Calculated properties

Task: estimate the r2SCAN result for SmMn3Sb3 (Cmcm).
Answer: density-of-states mass of the electrons 1.41 mₑ, electron mass in the lightest direction 0.34 mₑ, electron mass in the heaviest direction 3.51 mₑ, electrons' distance to the next band at their edge 0.00 eV, density-of-states mass of the holes 1.58 mₑ and hole mass in the lightest direction 0.31 mₑ

Task: estimate the r2SCAN result for rhombohedral lanthanum gallate (R-3c, No. 167).
Answer: density-of-states mass of the electrons 0.49 mₑ, electron mass in the lightest direction 0.38 mₑ, electron mass in the heaviest direction 0.57 mₑ, electrons' distance to the next band at their edge 0.48 eV, density-of-states mass of the holes 7.75 mₑ and hole mass in the lightest direction 0.94 mₑ

Q: What does r2SCAN+rVV10 give for GaSiS (R-3m)?
A: The density-of-states mass of the electrons is 0.21 mₑ, the electron mass in the lightest direction is 0.21 mₑ, the electron mass in the heaviest direction is 0.25 mₑ, the electrons' distance to the next band at their edge is 0.97 eV, the density-of-states mass of the holes is 1.17 mₑ and the hole mass in the lightest direction is 0.27 mₑ.

Task: estimate the r2SCAN+D4 result for As2ClHg4I (Pmma, No. 51).
Answer: density-of-states mass of the electrons 0.14 mₑ, electrons' least distance to the next band, among the states near their edge 0.83 eV, electron mass in the lightest direction 0.07 mₑ, electron mass in the heaviest direction 0.24 mₑ, electrons' distance to the next band at their edge 0.95 eV and density-of-states mass of the holes 1.46 mₑ

Task: estimate the r2SCAN result for Cd3La2O12Sn3 (P1, No. 1).
Answer: density-of-states mass of the electrons 0.30 mₑ, electron mass in the lightest direction 0.30 mₑ, electron mass in the heaviest direction 0.32 mₑ, electrons' distance to the next band at their edge 2.95 eV, density-of-states mass of the holes 3.02 mₑ and hole mass in the lightest direction 1.02 mₑ

Q: What does r2SCAN+D4 give for BiBrI2 (Pnma, No. 62)?
A: The density-of-states mass of the electrons is 1.97 mₑ, the electrons' least distance to the next band, among the states near their edge is 0.00 eV, the electron mass in the lightest direction is 0.27 mₑ, the electron mass in the heaviest direction is 4.01 mₑ, the electrons' distance to the next band at their edge is 0.15 eV and the density-of-states mass of the holes is 6.09 mₑ.

Q: What does r2SCAN+rVV10 give for tin monoxide (Cmce, No. 64)?
A: The density-of-states mass of the electrons is 0.91 mₑ, the electron mass in the lightest direction is 0.26 mₑ, the electron mass in the heaviest direction is 0.55 mₑ, the electrons' distance to the next band at their edge is 1.26 eV, the density-of-states mass of the holes is 1.39 mₑ and the hole mass in the lightest direction is 0.33 mₑ.

Q: What does r2SCAN+rVV10 give for InOCl (Pmmn)?
A: The density-of-states mass of the electrons is 0.35 mₑ, the electron mass in the lightest direction is 0.30 mₑ, the electron mass in the heaviest direction is 0.43 mₑ, the electrons' distance to the next band at their edge is 2.74 eV, the density-of-states mass of the holes is 6.15 mₑ and the hole mass in the lightest direction is 0.74 mₑ.

Q: What does r2SCAN+rVV10 give for cadmium indium selenide (P-42m, No. 111)?
A: The density-of-states mass of the electrons is 0.15 mₑ, the electron mass in the lightest direction is 0.15 mₑ, the electron mass in the heaviest direction is 0.17 mₑ, the electrons' distance to the next band at their edge is 1.42 eV, the density-of-states mass of the holes is 3.59 mₑ and the hole mass in the lightest direction is 0.83 mₑ.
In the lab, it shows an electron mass of 0.15 m_e (α, 300 K, thermoelectric power).

Q: What does r2SCAN+rVV10 give for S7Sc2Sn3 (C2/m, No. 12)?
A: The density-of-states mass of the electrons is 0.72 mₑ, the electron mass in the lightest direction is 0.36 mₑ, the electron mass in the heaviest direction is 0.57 mₑ, the electrons' distance to the next band at their edge is 1.21 eV, the density-of-states mass of the holes is 2.35 mₑ and the hole mass in the lightest direction is 1.50 mₑ.

Task: estimate the r2SCAN+rVV10 result for Ba2CdTe3 (Pnma, No. 62).
Answer: density-of-states mass of the electrons 0.54 mₑ, electron mass in the lightest direction 0.24 mₑ, electron mass in the heaviest direction 1.38 mₑ, electrons' distance to the next band at their edge 0.11 eV, density-of-states mass of the holes 1.06 mₑ and hole mass in the lightest direction 0.62 mₑ

Task: estimate the r2SCAN result for HfLi2N2 (P-3m1, No. 164).
Answer: density-of-states mass of the electrons 2.859 mₑ, electron mass in the lightest direction 0.524 mₑ, electron mass in the heaviest direction 4.361 mₑ, electrons' distance to the next band at their edge 2.87 eV, density-of-states mass of the holes 1.39 mₑ and hole mass in the lightest direction 0.421 mₑ

Task: estimate the r2SCAN+rVV10 result for Ba2O6SnTi (Fm-3m, No. 225).
Answer: density-of-states mass of the electrons 9.57 mₑ, electron mass in the lightest direction 3.58 mₑ, electron mass in the heaviest direction 3.58 mₑ, electrons' distance to the next band at their edge 0.08 eV, density-of-states mass of the holes 6.45 mₑ and hole mass in the lightest direction 1.90 mₑ

Task: estimate the r2SCAN result for AgLaO2 (R-3m, No. 166).
Answer: density-of-states mass of the electrons 0.82 mₑ, electron mass in the lightest direction 0.63 mₑ, electron mass in the heaviest direction 0.98 mₑ, electrons' distance to the next band at their edge 2.06 eV, density-of-states mass of the holes 17.79 mₑ and hole mass in the lightest direction 3.33 mₑ

Task: estimate the r2SCAN+U+rVV10 result for CrO3Tl (R3c, No. 161).
Answer: density-of-states mass of the electrons 0.41 mₑ, electrons' least distance to the next band, among the states near their edge 1.24 eV, electron mass in the lightest direction 0.42 mₑ, electron mass in the heaviest direction 0.43 mₑ, electrons' distance to the next band at their edge 1.33 eV and density-of-states mass of the holes 11.35 mₑ

Q: What does r2SCAN+rVV10 give for BrInTe (P2_1/c, No. 14)?
A: The density-of-states mass of the electrons is 1.36 mₑ, the electron mass in the lightest direction is 0.45 mₑ, the electron mass in the heaviest direction is 2.18 mₑ, the electrons' distance to the next band at their edge is 0.07 eV, the density-of-states mass of the holes is 1.02 mₑ and the hole mass in the lightest direction is 0.36 mₑ.

Task: estimate the r2SCAN+rVV10 result for silver perrhenate (I4_1/a, No. 88).
Answer: density-of-states mass of the electrons 1.91 mₑ, electron mass in the lightest direction 1.05 mₑ, electron mass in the heaviest direction 1.95 mₑ, electrons' distance to the next band at their edge 0.62 eV, density-of-states mass of the holes 11.90 mₑ and hole mass in the lightest direction 2.23 mₑ

Q: What does r2SCAN+D4 give for Ga2PSCl (P3m1)?
A: The density-of-states mass of the electrons is 0.27 mₑ, the electrons' least distance to the next band, among the states near their edge is 1.88 eV, the electron mass in the lightest direction is 0.21 mₑ, the electron mass in the heaviest direction is 0.55 mₑ, the electrons' distance to the next band at their edge is 1.97 eV and the density-of-states mass of the holes is 2.14 mₑ.

Q: What does r2SCAN+rVV10 give for BrIrS (Pmmn, No. 59)?
A: The density-of-states mass of the electrons is 2.20 mₑ, the electron mass in the lightest direction is 0.07 mₑ, the electron mass in the heaviest direction is 15.34 mₑ, the electrons' distance to the next band at their edge is 0.34 eV, the density-of-states mass of the holes is 0.43 mₑ and the hole mass in the lightest direction is 0.07 mₑ.

Q: What does r2SCAN+rVV10 give for BaMgTe2 (R-3m, No. 166)?
A: The density-of-states mass of the electrons is 1.02 mₑ, the electron mass in the lightest direction is 0.37 mₑ, the electron mass in the heaviest direction is 0.43 mₑ, the electrons' distance to the next band at their edge is 0.77 eV, the density-of-states mass of the holes is 0.46 mₑ and the hole mass in the lightest direction is 0.22 mₑ.

Task: estimate the r2SCAN result for BaO8SnV2 (C2/m, No. 12).
Answer: density-of-states mass of the electrons 7.36 mₑ, electron mass in the lightest direction 1.39 mₑ, electrons' distance to the next band at their edge 0.54 eV, density-of-states mass of the holes 3.63 mₑ, hole mass in the lightest direction 1.29 mₑ and hole mass in the heaviest direction 10.33 mₑ

Task: estimate the r2SCAN+rVV10 result for AgFeSe2 (Pmc21).
Answer: density-of-states mass of the electrons 6.24 mₑ, electron mass in the lightest direction 1.41 mₑ, electron mass in the heaviest direction 15.83 mₑ, electrons' distance to the next band at their edge 0.00 eV, density-of-states mass of the holes 0.98 mₑ and hole mass in the lightest direction 0.59 mₑ

Task: estimate the r2SCAN+rVV10 result for O3Rb2Sn2 (Pmmn, No. 59).
Answer: density-of-states mass of the electrons 0.59 mₑ, electron mass in the lightest direction 0.26 mₑ, electron mass in the heaviest direction 0.89 mₑ, electrons' distance to the next band at their edge 0.06 eV, density-of-states mass of the holes 0.28 mₑ and hole mass in the lightest direction 0.25 mₑ

Q: What does r2SCAN+rVV10 give for CsI3V (Pm-3m, No. 221)?
A: The density-of-states mass of the electrons is 3.16 mₑ, the electron mass in the lightest direction is 1.29 mₑ, the electron mass in the heaviest direction is 1.29 mₑ, the electrons' distance to the next band at their edge is 0.13 eV, the density-of-states mass of the holes is 12.25 mₑ and the hole mass in the lightest direction is 3.10 mₑ.

Q: What does r2SCAN+rVV10 give for Cs2I6SbTl (R-3, No. 148)?
A: The density-of-states mass of the electrons is 0.80 mₑ, the electron mass in the lightest direction is 0.35 mₑ, the electron mass in the heaviest direction is 0.43 mₑ, the electrons' distance to the next band at their edge is 0.00 eV, the density-of-states mass of the holes is 0.18 mₑ and the hole mass in the lightest direction is 0.17 mₑ.

Q: What does r2SCAN give for sapphire (alumina)?
A: The density-of-states mass of the electrons is 0.40 mₑ, the electron mass in the lightest direction is 0.39 mₑ, the electron mass in the heaviest direction is 0.42 mₑ, the electrons' distance to the next band at their edge is 3.00 eV, the density-of-states mass of the holes is 5.59 mₑ and the hole mass in the lightest direction is 2.15 mₑ.

Q: What does r2SCAN+rVV10 give for TlCuS (P4/nmm)?
A: The density-of-states mass of the electrons is 1.04 mₑ, the electron mass in the lightest direction is 0.32 mₑ, the electron mass in the heaviest direction is 0.35 mₑ, the electrons' distance to the next band at their edge is 1.16 eV, the density-of-states mass of the holes is 1.74 mₑ and the hole mass in the lightest direction is 0.49 mₑ.

Q: What does r2SCAN give for AuO2Sc (P6_3/mmc, No. 194)?
A: The density-of-states mass of the electrons is 1.11 mₑ, the electron mass in the lightest direction is 0.34 mₑ, the electron mass in the heaviest direction is 1.56 mₑ, the electrons' distance to the next band at their edge is 1.27 eV, the density-of-states mass of the holes is 3.43 mₑ and the hole mass in the lightest direction is 0.51 mₑ.

Q: What does r2SCAN+rVV10 give for rubidium tetrachloromanganate(II) (I4/mmm, No. 139)?
A: The density-of-states mass of the electrons is 9.23 mₑ, the electron mass in the lightest direction is 5.42 mₑ, the electrons' distance to the next band at their edge is 0.14 eV, the density-of-states mass of the holes is 4.79 mₑ, the hole mass in the lightest direction is 5.55 mₑ and the hole mass in the heaviest direction is 5.95 mₑ.

Q: What does r2SCAN+rVV10 give for AgCd2InSe4 (Pmn21)?
A: The density-of-states mass of the electrons is 0.09 mₑ, the electron mass in the lightest direction is 0.09 mₑ, the electron mass in the heaviest direction is 0.10 mₑ, the electrons' distance to the next band at their edge is 1.43 eV, the density-of-states mass of the holes is 1.22 mₑ and the hole mass in the lightest direction is 0.66 mₑ.

Task: estimate the r2SCAN result for KLi2S4Sb (I-42m, No. 121).
Answer: density-of-states mass of the electrons 0.75 mₑ, electron mass in the lightest direction 0.70 mₑ, electron mass in the heaviest direction 0.86 mₑ, electrons' distance to the next band at their edge 1.74 eV, density-of-states mass of the holes 3.74 mₑ and hole mass in the lightest direction 2.39 mₑ

Q: What does r2SCAN give for lead zirconate (Amm2, No. 38)?
A: The density-of-states mass of the electrons is 0.59 mₑ, the electron mass in the lightest direction is 0.34 mₑ, the electron mass in the heaviest direction is 0.43 mₑ, the electrons' distance to the next band at their edge is 1.16 eV, the density-of-states mass of the holes is 0.71 mₑ and the hole mass in the lightest direction is 0.40 mₑ.